Simulation summary

HfZr2NbN4 [R3m] by MACE-MPA-0 (machine-learned potential) -> B_0 270 GPa